First-principles data

Formula, Symmetry, System, Functional, Remark, d(Si–N) of the most stretched bond at compressive strain ε_c = 25.5% [Å]
hexagonal Si3N4, "P63/m, #176", "beta-Si3N4 structure type, [2-1-10] compression test, cell otherwise relaxed", DFT (r2SCAN), the structure may change to another form before the highest stress, 1.793